DFT results

- ordered Ta0.5Nb0.5P [C2], C2 order: PET-OMat-S (machine-learned potential) Voigt–Reuss–Hill shear modulus 111.9 GPa, Young's modulus (Voigt–Reuss–Hill average) 282.4 GPa, highest phonon frequency at q = 0 for the cell used in the calculation 394.9 cm^-1, energy per atom referenced to the Pc-ordered phase with 38% unlike pairs 0.631 meV/atom
- Al2RuFeO6 [R3]: MACE-MPA-0 (machine-learned potential) Voigt–Reuss–Hill shear modulus 70.78 GPa, Young's modulus (Voigt–Reuss–Hill average) 187.8 GPa, elastic stiffness constant C11 309.4 GPa, elastic stiffness constant C12 155.6 GPa, elastic stiffness constant C13 116.8 GPa, elastic stiffness constant C33 246.8 GPa
- MgGeCSe [R3m]: MACE-MPA-0 (machine-learned potential) Voigt–Reuss–Hill shear modulus 13.40 GPa, Young's modulus (Voigt–Reuss–Hill average) 37.26 GPa, elastic stiffness constant C11 110.3 GPa, elastic stiffness constant C12 50.61 GPa, elastic stiffness constant C13 24.76 GPa, elastic stiffness constant C33 95.72 GPa
- ScInSiGeO7 [C2], C2 order with 100% unlike pairs: SevenNet-l3i5 (machine-learned potential) Voigt–Reuss–Hill shear modulus 53.53 GPa, Young's modulus (Voigt–Reuss–Hill average) 142.3 GPa, highest phonon frequency at q = 0 for the cell used in the calculation 1029 cm^-1, energy relative to the P1 ordering 0.268 meV/atom, ν (Hill average) 0.329, longitudinal acoustic velocity (polycrystalline average) 6.870 km/s
- BiAlO3 [R3c], at 5 GPa: PBEsol Voigt–Reuss–Hill shear modulus 93.07 GPa, Young's modulus (Voigt–Reuss–Hill average) 235.4 GPa, elastic stiffness constant C11 341.6 GPa, elastic stiffness constant C12 141.8 GPa, elastic stiffness constant C13 74.10 GPa
- Hf4TaC5 [I4/mmm]: MACE-MPA-0 (machine-learned potential) Voigt–Reuss–Hill shear modulus 219.6 GPa, Young's modulus (Voigt–Reuss–Hill average) 531.7 GPa, elastic stiffness constant C11 595.1 GPa, elastic stiffness constant C12 180.4 GPa, elastic stiffness constant C13 145.4 GPa, elastic stiffness constant C33 623.8 GPa
- Nb4CN3 [R-3m]: PET-OMAD-S (machine-learned potential) Voigt–Reuss–Hill shear modulus 137.4 GPa, Young's modulus (Voigt–Reuss–Hill average) 355.2 GPa, elastic stiffness constant C11 441.7 GPa, elastic stiffness constant C12 179.2 GPa, elastic stiffness constant C13 222.3 GPa, elastic stiffness constant C33 437.9 GPa
- ordered Cd0.25Mg0.75S0.875Se0.125 [Cm]: PET-OMAD-S (machine-learned potential) Voigt–Reuss–Hill shear modulus 15.49 GPa, Young's modulus (Voigt–Reuss–Hill average) 42.48 GPa, ν (Hill average) 0.371, longitudinal acoustic velocity (polycrystalline average) 5.038 km/s, polycrystalline transverse sound velocity 2.283 km/s, Debye characteristic temperature from elastic data 267.4 K
- Al3V3N8 [Pm]: SevenNet-l3i5 (machine-learned potential) Voigt–Reuss–Hill shear modulus 38.99 GPa, Young's modulus (Voigt–Reuss–Hill average) 104.2 GPa, ν (Hill average) 0.336, longitudinal acoustic velocity (polycrystalline average) 6.893 km/s, polycrystalline transverse sound velocity 3.428 km/s, Debye characteristic temperature from elastic data 495.3 K
- Ca2TiSnO6 [P4/mmm]: rigid-ion Morse (force field) Voigt–Reuss–Hill shear modulus 99.33 GPa, Young's modulus (Voigt–Reuss–Hill average) 248.6 GPa, elastic stiffness constant C11 301.8 GPa, elastic stiffness constant C12 96.34 GPa, elastic stiffness constant C13 98.91 GPa, elastic stiffness constant C33 308.7 GPa
- NbWCo4 [F-43m]: PET-OMat-S (machine-learned potential) Voigt–Reuss–Hill shear modulus 116.5 GPa, Young's modulus (Voigt–Reuss–Hill average) 298.5 GPa, elastic stiffness constant C11 362.0 GPa, elastic stiffness constant C12 159.2 GPa, elastic stiffness constant C44 127.9 GPa, ν (Hill average) 0.281
- ordered Sn0.5Si0.5O2 [Cmmm]: PBEsol Voigt–Reuss–Hill shear modulus 128.6 GPa, Young's modulus (Voigt–Reuss–Hill average) 327.5 GPa
- Sn2Ge2S7Se [P3m1]: PET-OMat-S+D3(BJ) (machine-learned potential) Voigt–Reuss–Hill shear modulus 19.44 GPa, Young's modulus (Voigt–Reuss–Hill average) 50.13 GPa, elastic stiffness constant C11 126.3 GPa, elastic stiffness constant C12 49.11 GPa, elastic stiffness constant C13 16.17 GPa, elastic stiffness constant C33 32.60 GPa
- Ga3P2As [P3m1]: MACE-MPA-0 (machine-learned potential) Voigt–Reuss–Hill shear modulus 41.27 GPa, Young's modulus (Voigt–Reuss–Hill average) 105.2 GPa, elastic stiffness constant C11 138.3 GPa, elastic stiffness constant C12 50.37 GPa, elastic stiffness constant C13 43.48 GPa, elastic stiffness constant C33 146.2 GPa
- ordered W0.5Mo0.5Ru3 [P-6m2]: MACE-MPA-0 (machine-learned potential) Voigt–Reuss–Hill shear modulus 161.8 GPa, Young's modulus (Voigt–Reuss–Hill average) 416.0 GPa, elastic stiffness constant C11 539.3 GPa, elastic stiffness constant C12 186.0 GPa, elastic stiffness constant C13 212.1 GPa, elastic stiffness constant C33 620.2 GPa
- Co2PdSi6 [P-3m1]: MACE-MPA-0 (machine-learned potential) Voigt–Reuss–Hill shear modulus 51.34 GPa, Young's modulus (Voigt–Reuss–Hill average) 140.3 GPa, elastic stiffness constant C11 249.1 GPa, elastic stiffness constant C12 132.8 GPa, elastic stiffness constant C13 141.1 GPa, elastic stiffness constant C33 246.0 GPa
- Mg2ZrTiS6 [R3]: PET-OMAD-S (machine-learned potential) Voigt–Reuss–Hill shear modulus 30.62 GPa, Young's modulus (Voigt–Reuss–Hill average) 80.84 GPa, elastic stiffness constant C11 117.1 GPa, elastic stiffness constant C12 58.87 GPa, elastic stiffness constant C13 52.43 GPa, elastic stiffness constant C33 113.4 GPa
- CoRu3Si8 [R-3m]: PET-OMat-S (machine-learned potential) Voigt–Reuss–Hill shear modulus 37.29 GPa, Young's modulus (Voigt–Reuss–Hill average) 104.1 GPa, elastic stiffness constant C11 197.9 GPa, elastic stiffness constant C12 132.7 GPa, elastic stiffness constant C13 152.7 GPa, elastic stiffness constant C33 234.9 GPa
- Ga4AlBAs6 [Cm]: MACE-MPA-0 (machine-learned potential) Voigt–Reuss–Hill shear modulus 33.23 GPa, Young's modulus (Voigt–Reuss–Hill average) 85.95 GPa
- InGa3SeS3 [P3m1]: PET-OMAD-S+D3(BJ) (machine-learned potential) Voigt–Reuss–Hill shear modulus 21.86 GPa, Young's modulus (Voigt–Reuss–Hill average) 55.39 GPa, elastic stiffness constant C11 97.69 GPa, elastic stiffness constant C12 32.15 GPa, elastic stiffness constant C13 15.25 GPa, elastic stiffness constant C33 55.27 GPa
- HfCoSi [F-43m], on the lattice of VCoSi: PET-OMat-S (machine-learned potential) Voigt–Reuss–Hill shear modulus 76.08 GPa, Young's modulus (Voigt–Reuss–Hill average) 209.2 GPa, elastic stiffness constant C11 431.4 GPa, elastic stiffness constant C12 201.4 GPa, elastic stiffness constant C44 57.37 GPa, ν (Hill average) 0.375
- FePtMn6 [Cmcm]: PET-OMat-S (machine-learned potential) Voigt–Reuss–Hill shear modulus 78.02 GPa, Young's modulus (Voigt–Reuss–Hill average) 193.0 GPa, ν (Hill average) 0.237, longitudinal acoustic velocity (polycrystalline average) 4.782 km/s, polycrystalline transverse sound velocity 2.807 km/s, Debye characteristic temperature from elastic data 402.8 K
- Si3As4 [P-43m], on the lattice of Ge3As4: PET-OMat-S (machine-learned potential) Voigt–Reuss–Hill shear modulus 39.85 GPa, Young's modulus (Voigt–Reuss–Hill average) 88.59 GPa, elastic stiffness constant C11 78.55 GPa, elastic stiffness constant C12 17.74 GPa, elastic stiffness constant C44 47.75 GPa, ν (Hill average) 0.112
- La2LuAlO6 [R3]: MACE-MPA-0 (machine-learned potential) Voigt–Reuss–Hill shear modulus 50.80 GPa, Young's modulus (Voigt–Reuss–Hill average) 135.1 GPa, elastic stiffness constant C11 232.9 GPa, elastic stiffness constant C12 123.2 GPa, elastic stiffness constant C13 83.94 GPa, elastic stiffness constant C33 169.8 GPa
- ordered Rb1.5K1.5CuO [P-4m2]: AM05 Voigt–Reuss–Hill shear modulus 12.41 GPa, Young's modulus (Voigt–Reuss–Hill average) 30.90 GPa, elastic stiffness constant C11 42.08 GPa, elastic stiffness constant C12 9.98 GPa, elastic stiffness constant C13 8.98 GPa
- Sr2InSbO6 [P4/mmm]: r2SCAN Voigt–Reuss–Hill shear modulus 76.91 GPa, Young's modulus (Voigt–Reuss–Hill average) 196.6 GPa, elastic stiffness constant C11 307.1 GPa, elastic stiffness constant C12 85.07 GPa, elastic stiffness constant C13 71.69 GPa
- ordered Co2Hf0.5Ti0.5Si2 [Cmmm]: PET-OMat-S (machine-learned potential) Voigt–Reuss–Hill shear modulus 88.16 GPa, Young's modulus (Voigt–Reuss–Hill average) 227.3 GPa, ν (Hill average) 0.289, longitudinal acoustic velocity (polycrystalline average) 6.394 km/s, polycrystalline transverse sound velocity 3.483 km/s, Debye characteristic temperature from elastic data 490.4 K
- ScPb2VO6 [Amm2]: PET-MAD-S 1.6 (machine-learned potential) Voigt–Reuss–Hill shear modulus 41.56 GPa, Young's modulus (Voigt–Reuss–Hill average) 106.8 GPa, ν (Hill average) 0.285, longitudinal acoustic velocity (polycrystalline average) 4.327 km/s, polycrystalline transverse sound velocity 2.374 km/s, Debye characteristic temperature from elastic data 329.7 K
- marcasite-type ruthenium diantimonide: r2SCAN Voigt–Reuss–Hill shear modulus 88.45 GPa, Young's modulus (Voigt–Reuss–Hill average) 215.3 GPa, ν (Hill average) 0.217, longitudinal acoustic velocity (polycrystalline average) 5.251 km/s, polycrystalline transverse sound velocity 3.157 km/s
- ordered Mg0.375Cd0.5Hg0.125Te [Pm]: MACE-MPA-0 (machine-learned potential) Voigt–Reuss–Hill shear modulus 12.25 GPa, Young's modulus (Voigt–Reuss–Hill average) 32.75 GPa, ν (Hill average) 0.337, longitudinal acoustic velocity (polycrystalline average) 3.155 km/s, polycrystalline transverse sound velocity 1.563 km/s, Debye characteristic temperature from elastic data 158.0 K
- RuCo [C2/m]: MACE-MPA-0 (machine-learned potential) Voigt–Reuss–Hill shear modulus 128.0 GPa, Young's modulus (Voigt–Reuss–Hill average) 328.8 GPa, ν (Hill average) 0.285, longitudinal acoustic velocity (polycrystalline average) 6.286 km/s, polycrystalline transverse sound velocity 3.448 km/s, Debye characteristic temperature from elastic data 495.2 K
- CsLiI2 [P-3m1]: PBEsol Voigt–Reuss–Hill shear modulus 6.39 GPa, Young's modulus (Voigt–Reuss–Hill average) 16.77 GPa, elastic stiffness constant C11 21.61 GPa, elastic stiffness constant C12 8.49 GPa, elastic stiffness constant C13 10.02 GPa